Q: What does HSE06 hybrid DFT give for an Ir substitutional on Zr (Ir_Zr) in m-zirconium(IV) oxide (charge 0, spin 1/2, about C1 symmetry, nucleus: O with 1 Ir at 1.94 Å and 2 Zr at 2.07 to 2.19 Å, 1.94 Å from the atom with the most spin)?
A: The p-orbital spin population in the atom's PAW sphere is 0.063 electrons.